Computed values

At the DFT-PBE level, Pd substituting for Cu in CuCrS2 [R3m] (1 in 7) shows a net spin magnetic moment per cell of 20 Bohr magnetons and a maximum atom-resolved spin moment of 3.152 Bohr magnetons.
According to DFT (LDA), In at the Si position (In_Si) (site 1 of 2) in ordered Sn0.5GeSi1.5N4 [C2] (1 in 6) has a net spin magnetic moment per cell of 0.965 Bohr magnetons and a maximum atom-resolved spin moment of 0.085 Bohr magnetons.